Computed values

interstitial H in amorphous In-Si-Zn oxide (In:Si:Zn = 3:1:2), mean over O sites bonded to 4 In / DFT-r2SCAN (remark: a learned potential made the glass; not checked against measurements) / energy relative to the average O site, charge +1 0.04 eV
pristine (-111) facet of m-ZrO2, C atom (bonded to 2 H, N and C; one of 4 alike) of intact adsorbed SiH2(NEt2)2, coverage 0.75 × 10¹⁴ cm⁻² / r²SCAN ΔSCF on r²SCAN+rVV10 geometries (remark: its lab check passed, but had no case like this) / BE(C 1s) relative to E_vac of the surface prior to adsorption (single-line experimental calibration) 290.54 eV
monoclinic hafnium(IV) oxide, Sn–Sn complex (Sn_Hf–Sn_Hf), charge -2, atom: O with 2 Sn at 1.98 to 2.17 Å and 1 Hf at 2.06 Å, 2.0 Å from the defect / DFT-r2SCAN / ground-state Bader charge of O -1.30 e / defect-induced change in the Bader charge on oxygen -0.01 e
non-crystalline Y2O3, reaction Y-O + NH3 → Y-NH2 + H-O of one molecule with one Y-O bond, one representative bond of length 2.16 Å between the attacked Y (bound to 6 O) and the departing O (bound to 4 Y, at 87°, 100° and 105° to the bond) / PBE0-D3(BJ) on r²SCAN+rVV10 geometries (remark: barely checked against measurements; a learned potential made the glass; other bonds change too; probably about 0.2 eV too low, to judge by coupled cluster on molecules; the search is unsure in glasses with a metal; next to no barrier is left with zero-point energy; the attacked bond doesn't fully break) / barrier height from the molecule's lowest-energy configuration adjacent to the bond 0.07 eV
cubic boron nitride, H–O complex (H_i–O_N), charge +1, spin 1/2, about C3v symmetry, nucleus: B with 4 N at 1.55 to 1.59 Å, 2.68 Å from the atom with the most spin, mean of 6 alike / PBEsol on HSE06 geometries (remark: this charge is never the stable one) / isotropic hyperfine parameter a for ¹¹B 2.70 MHz / ¹¹B anisotropic hyperfine constant b (A∥ = a + 2b) 1.02 MHz / nuclear quadrupole coupling constant of ¹¹B -0.27 MHz / spin density integrated over the atom's Voronoi cell 0.004 electrons
amorphous ZnSnO3, reaction Zn-O + HCl → Zn-Cl + H-O of one molecule with one Zn-O bond, at one 1.93 Å bond picked as typical, with the attacked Zn bonded to 4 O, and the leaving O to 3 Zn and 1 Sn at angles of 110°, 119° and 126° to the bond, in the product / r²SCAN+rVV10 (remark: a learned potential made the glass; other bonds change too; the molecule falls apart with no barrier; the attacked bond doesn't fully break) / distance between the attacked Zn and the leaving O 2.06 Å / r(Zn_attacked–Cl_molecule) 2.26 Å / internuclear distance r from the transferred H to the Cl of the attacking molecule 3.89 Å / r(leaving O···transferred H) 1.00 Å
α-quartz silicon(IV) oxide, Zr–C complex (Zr_Si–C_Si), energetically preferred configuration in each charge state / DD-r²SCAN (remark: not checked against measurements) / minimum principal component of the elastic dipole tensor for q = 0 (positive = expansive) -7.1 eV / P2 (q = 0), elastic dipole tensor eigenvalue with P1 ≤ P2 ≤ P3 (positive for expansion) -2.4 eV / maximum eigenvalue of the elastic dipole tensor Pij for q = 0 (positive = expansive) 6.5 eV
MoBr4 adsorbed on Si-terminated tetragonal MoSi2(112) precovered with 6.5 CH3 per nm², 1.24 nm² cell / RPBE//rev-vdW-DF2 (remark: the same calculation in rev-vdW-DF2 missed its lab check on clean surfaces; the surface itself rearranges; the layer rearranges into a higher form than its reference, and a lower one may exist; an adsorbed state may be short-lived; it may split as it lands; the layer has a lower arrangement that the search missed; may include a further rebuilding of the surface; it binds differently on the clean surface) / adsorption energy difference from the bare surface (positive if weaker) 2.08 eV
amorphous In-Ga-Zn oxide (In:Ga:Zn = 1:1:2), H atom (neighbours In at 1.80 Å (which has 4 O), Zn at 1.97 Å (4 O); nearest O at 2.50 and 2.63 Å) at an O vacancy holding two H (charge 0; as two H on metals; the missing O was bonded to 1 In, 1 Ga and 2 Zn; nearest metals In at 2.1 Å, Zn at 2.1 Å, Zn at 2.1 Å, Ga at 2.5 Å and Zn at 3.4 Å) / LAK on r²SCAN geometries (remark: such values missed their lab check, which had only other elements; a learned potential made the glass) / ²H QCC (C_Q) 0.059 MHz / ηQ 0.07
an O vacancy near the interface of nitrided SiO2 on 4H-SiC(11-20), 2.0 Å into the amorphous SiO2 from interface 1, at a site bonded to 2 Si / DFT-HSE06 (remark: one site in one model) / total spin magnetic moment (q = +2) 0.00 Bohr magnetons / smallest Si-Si interatomic distance across the vacant site (charge state +2) 4.39 Å
CH3N at Al-terminated ZrAl3(110) (D0₂₃ phase) / RPBE//rev-vdW-DF2 (remark: the same calculation in rev-vdW-DF2 missed its lab check) / reaction energy to form it from the gases CH4, NH3 and H2 0.68 eV
the gas-phase silylation SiBr4 + SiHCl3 → SiBr3SiCl3 + HBr / r²SCAN-D4//ωB97X-D3(BJ) (remark: not checked against measurements) / ΔH_rxn at 298 K 73.6 kJ/mol
unmodified nickel (111), ordered monolayer of the alkyne C14H26 (R-C≡CH → RCC* + ½ H2, R = dodecyl) / rev-vdW-DF2 (remark: this kind of calculation missed its lab check) / most favourable monolayer density in terms of energy per molecule (of 3.85, 4.81 and 5.5) 3.85 molecules/nm²
substitutional Al on the Si site near the interface of Si3N4 on the polar faces of Al0.25Ga0.75N, 2.6 Å on the a-Si3N4 side of interface 1, Al0.25Ga0.75N(0001) metal face, site bonded to 4 N atoms / HISS (remark: one site in one model; involves a charge at which the stack's own anions bond to each other; the defect moves or rebonds away from this site; not converged with the cell's size; the same calculation in HSE06 missed its lab check) / Hubbard U of the defect level, U_eff, with q = +1 as the middle charge state 0.60 eV / Hubbard U of the defect level, U_eff, with q = 0 as the middle charge state -0.63 eV
alpha-germanium(II) selenide, Er replacing Ge, μi = μi(pure element) for every species / rev-vdW-DF2 with HSE06 band edges (remark: the guest's 4f shell is frozen; not checked against measurements) / formation energy with the Fermi level at midgap -2.99 eV / favoured charge state with the Fermi energy at the middle of the band gap 1 e
amorphous oxide with a metal composition of In:Ga:Zn = 2:1:3, Zn atom (neighbours O at 1.90, 1.93, 1.98 and 2.43 Å; nearest metal Zn at 2.82 Å; 3.81 Å from the defect) at an O vacancy (charge +2; the missing O was bonded to 2 Ga and 1 Zn; nearest metals Ga at 1.4 Å, Zn at 2.2 Å, Ga at 2.5 Å, Zn at 2.7 Å and Zn at 2.8 Å) / DFT-r2SCAN (remark: not checked against measurements; a learned potential made the glass; includes a lasting rearrangement of the glass; without the cell's charged background, about 0.2 eV higher per unit of positive charge; with the core hole its sign may differ) / initial-state ΔBE(Zn 1s) vs. the Zn mean in the defect-free film 0.67 eV / initial-state Zn 1s core-level binding energy shift relative to the same atom in the defect-free structure 0.77 eV
amorphous oxide with a metal composition of In:Ga:Zn = 1:2:1, Ga atom (bonded to 6 O; to 4 O without the defect; 3.71 Å from the defect) at an O vacancy holding two H (charge 0; as two H on metals; the missing O was bonded to 2 Ga and 1 Zn; nearest metals Ga at 1.7 Å, Zn at 2.6 Å, Ga at 2.6 Å, Ga at 3.1 Å and Ga at 3.1 Å) / LAK on r²SCAN geometries (remark: such values missed their lab check; a learned potential made the glass; includes a lasting rearrangement of the glass) / nuclear quadrupole coupling constant C_Q of ⁷¹Ga -30.0 MHz
reaction Al(acac)I* → AlI* + acac* on Al/Cu-terminated θ-CuAl2(101), acac: acetylacetonate / rev-vdW-DF2 (remark: this method puts whole depositions too far uphill) / reaction energy at infinite separation of the adsorbed species 0.69 eV
vacuum-separated Hf0.5Zr0.5O2 (211) slab containing 5 cation planes and constructed from the antipolar orthorhombic structure (space group Pbca), indexed with a = 10.0 Å, b = 5.2 Å, c = 5.1 Å, Hf and Zr on alternating planes, each surface with 4 × (2 F in place of one O) per 90 Å² / LDA on r²SCAN+rVV10 geometries (remark: not checked against measurements) / surface energy (mean of both faces, relative to the crystal and free HF and H2O at 0 K) -0.13 J/m² / excess energy over the bulk monoclinic (P21/c) polymorph and free HF and H2O molecules at 0 K -10.9 meV per cation / parent bulk phase energy with the monoclinic (P21/c) bulk set to zero 26.8 meV per cation / substitution energy per O replaced with 2 F, relative to the clean slab, with HF as reactant and H2O as by-product (negative if exothermic) -2.286 eV / vacuum-level difference ΔE_vac between the two sides (absolute value) 0.06 eV
C [Fd-3m], Cr on C's site, charge -1, spin 1/2, about D2d symmetry, nucleus: C with 4 C at 1.50 to 1.56 Å, 2.57 Å from the atom with the most spin, mean of 8 alike / DD-PBE0 on HSE06 geometries / ¹³C isotropic hyperfine parameter a_iso 4.35 MHz / b(¹³C) (where A∥ = a + 2b) 1.35 MHz / spin density integrated over the atom's Voronoi cell 0.004 electrons
interstitial O in amorphous In-Ga-Zn oxide (In:Ga:Zn = 1:3:6), at a site where it rests at charge 0 as a peroxide ion, with O bonded to Zn at 1.96 Å, Zn at 1.98 Å, and O bonded to Zn at 2.01 Å, Zn at 2.07 Å / DFT-r2SCAN (remark: a learned potential made the glass; not checked against measurements, and a related check on crystals missed; a single hole may be bound too weakly; one site in one model; includes a lasting rearrangement of the glass) / (0/1-) CTL below the CBM 1.07 eV / (0/1-) CTL above the VBM 0.48 eV
BAs (F-43m) with Te on 3.12% of the As sites (1.1×10²¹ cm⁻³), periodic array of neutral dopants, at the undoped r2SCAN lattice, no spin-orbit coupling / TASK on r²SCAN geometries (remark: not checked against measurements) / energy shift on doping of the lowest component of the split conduction band minimum -0.125 eV / unfolding weight of the lowest-energy CBM sublevel 76 % / doping-induced shift of the second-lowest level of the split conduction band edge -0.050 eV / spectral weight of the first excited sublevel of the split conduction band minimum (CBM) 23 %
substrate-free TiO2 film (tetragonal rutile, P42/mnm) with (110) orientation and 6 layers of cations, 2×1 cell, bare, Al–F codoped (1 Al for Ti, 1 F for O) per 38 Å² cell, dopants in the outermost cation layer / r²SCAN+rVV10 (remark: not checked against measurements) / avg. effective CN of Al 4.9 / ⟨d_bond⟩ of Al 1.886 Å / average Bader charge on the aluminum atoms 2.51 e / ⟨CN⟩(F–cation) 2 / ⟨d_bond⟩ of F 1.970 Å / average Bader charge on the fluorine atoms -0.71 e
an O dangling bond (backed by two Hf) with F in place of the O near the interface of amorphous HfO2 on monolayer WS2, 1.4 Å into the amorphous HfO2 from interface 2 / r²SCAN+rVV10 (remark: one site in one model; not checked against measurements) / passivation reaction energy (negative if exothermic) exchanging atoms with F2 molecules and O2 molecules (Fermi level at mid-gap of monolayer WS2) -2.34 eV
rupture of the B-O bond between BF3 and OSiH3 in the monoanionic borosilicate glass cluster by H2O in water, 3 further explicit waters, in pure water, an alternative to the lowest path found, dissociative path / LC-ωPBE-D3(BJ)/SMD//B3LYP-D4 (remark: this method missed its lab check; rough, as a constrained structure stands in for a saddle) / ΔG‡(25 °C, largest rise from reactants or any earlier minimum) 174.1 kJ/mol
amorphous oxide with a metal composition of In:Ga:Zn = 2:3:1, O atom (neighbours Ga at 1.98 Å (which has 5 O), Zn at 2.04 Å (4 O), In at 2.09 Å (5 O), In at 2.21 Å (6 O)), sample 8, generated by quenching, no defect introduced, smeared by 1 eV, energy axis anchored to the peak position measured for ZnO / LAK with a full core hole on r²SCAN geometries (remark: not checked against measurements; a learned potential made the glass) / σ_peak (O K-edge absorption, 1st of 3 peaks) 0.78 Mb / O K-edge absorption cross section at the 2nd of 3 peaks 1.10 Mb / σ_abs at the 3rd of 3 O K-edge peaks 0.34 Mb
HI* on CO-precovered Ir(111), 7.8 CO nm⁻², periodic surface cell of 1.03 square nanometres / rev-vdW-DF2 (remark: the layer rearranges into a higher form than its reference, and a lower one may exist; an adsorbed state may be short-lived) / net adsorbate charge (Bader partitioning of the electron density) 0.30 e / Δφ on adsorption -0.50 eV / highest unscaled harmonic adsorbate frequency ω_max 1994 cm-1
gaseous PdCpH, name: (cyclopentadienyl)hydridopalladium / B2GP-PLYP-D3(BJ)//ωB97X-D3(BJ) (remark: not checked against measurements; lacks the spin-orbit correction) / vertical detachment energy of the anion 2.18 eV
adsorbate-free GaN(10-10), ordered monolayer of the amine C6H7N (R-NH2 → RNH2*, R = phenyl), 2-molecule cell, 2.43 molecules/nm² / r²SCAN+rVV10 on rev-vdW-DF2 geometries (remark: not checked against measurements; protons moved, so the layer isn't quite the equation's product) / energy of reaction per attached molecule starting from the unfunctionalised substrate and the gas (negative if downhill) -2.79 eV
diffusion of the pair of substitutional Si and a vacancy on Ta sites along the (10-13) twin boundary in WC-type TaN / DFT-PBEsol (remark: not checked against measurements) / migration energy along [1-210] 2.51 eV / migration energy along [30-3-2] 6.30 eV
surface reaction Al(CH3)2Cl_ad → Al(CH3)2_ad + Cl_ad on Al-terminated Al3Ta(110) in the presence of 8.6 coadsorbed C per nm², periodic surface cell of 1.4 square nanometres / rev-vdW-DF2 (remark: this method missed its lab check on clean surfaces' barriers; the surface itself rearranges; an adsorbed state may be short-lived; it may split as it lands; the layer has a lower arrangement that the search missed; may include a further rebuilding of the surface; further bonds break past the saddle) / barrier height from the adsorbed reactant to the transition state 0.45 eV
amorphous InGaZnO4 of low density (5.53 g/cm³), O atom (bonded to 2 In, 1 Ga and 1 Zn; 3.30 Å from the defect) at interstitial H (charge +1; as a hydroxyl; nearest metals In at 2.7 Å, In at 2.8 Å, In at 3.0 Å, Ga at 3.2 Å and Ga at 3.3 Å) / DFT-r2SCAN (remark: not checked against measurements; a learned potential made the glass; includes a lasting rearrangement of the glass; without the cell's charged background, about 0.2 eV higher per unit of positive charge; with the core hole its sign may differ) / initial-state ΔBE(O 1s) vs. the O mean in the defect-free film 0.05 eV / initial-state O 1s core-level binding energy shift relative to the same atom in the defect-free structure 0.78 eV